Within r²SCAN, TaMoCo5Pt (P1) is found to have a density of states within about 0.4 eV of the Fermi level of 0.630 states/eV per atom, a spin polarisation near the Fermi level of -11.61 % and a largest spin moment on one atom of 1.170 μB.
Within rVV10, trigonal ordered Ta₀.₅Nb₀.₅S₂ (P3̄m1) ((0001) in-plane biaxial strain of +2%) is found to have a density of states within about 0.4 eV of the Fermi level of 0.726 states/eV per atom, an energy relative to the unstrained cell of 11.66 meV/atom and a mean in-plane stress, positive in tension of 4.399 GPa.
CuNiSnSe4 (Imma) was studied in GGA-PBEsol, where its density of states within about 0.4 eV of the Fermi level equals 0.415 states/eV per atom.
rhombohedral silver manganese vanadium telluride (Ag₃Mn₃VTe₈) (R3̄m) was studied in GGA-PBEsol, where its density of states within about 0.4 eV of the Fermi level equals 0.543 states/eV per atom, its spin polarisation near the Fermi level equals 31.45 %, its shear modulus (Hill average) equals 18.75 GPa, its Young's modulus (Hill average) equals 50.32 GPa, its elastic constant C11 equals 77.97 GPa and its elastic constant C12 equals 28.76 GPa.
Within r²SCAN, monoclinic Sc₂Fe₂CSn₂ (C2/m) (AFM, alternating (010) planes) is found to have a density of states within about 0.4 eV of the Fermi level of 0.516 states/eV per atom, a largest spin moment on one atom of 2.519 μB and an energy relative to the ferromagnetic start of 165.3 meV per Fe atom.
trigonal TaWSSe₃ (P3̄m1) (at a pressure of 4 GPa) was studied in r2SCAN+D3(BJ)-ATM+SOC, where its density of states within about 0.4 eV of the Fermi level equals 0.309 states/eV per atom.
monoclinic Rh-Pt-In-Sn compound Rh₂Pt₄In₇Sn (Pm) (uniaxial strain ∥ [100]: +0.8%) was studied in r²SCAN, where its density of states within about 0.4 eV of the Fermi level equals 0.472 states/eV per atom, its energy relative to the unstrained cell equals 0.109 meV/atom and its uniaxial stress, positive in tension equals 0.268 GPa.
Within GGA-PBEsol, trigonal Rh-Fe-Ir compound Rh₆FeIr (P3̄m1) is found to have a density of states within about 0.4 eV of the Fermi level of 1.277 states/eV per atom, a spin polarisation near the Fermi level of 10.62 % and a largest spin moment on one atom of 3.010 μB.
Within GGA-PBEsol, tetragonal V-Cr-Ni-In compound VCrNi₁₂In₂ (I4/mmm) is found to have a density of states within about 0.4 eV of the Fermi level of 0.850 states/eV per atom, a spin polarisation near the Fermi level of 22.03 % and a largest spin moment on one atom of 1.259 μB.
orthorhombic ordered Ta₀.₅Nb₀.₅B₂ (Cmmm) was studied in HSE, where its density of states within about 0.4 eV of the Fermi level equals 0.270 states/eV per atom.
Within rev-vdW-DF2, trigonal hafnium zirconium niobium sulfide (Hf₂Zr₂NbS₁₀) (P3m1) is found to have a density of states within about 0.4 eV of the Fermi level of 0.213 states/eV per atom.
triclinic Ni₆In₂Sn₄BiSb (P1) was studied in HSE, where its density of states within about 0.4 eV of the Fermi level equals 0.338 states/eV per atom.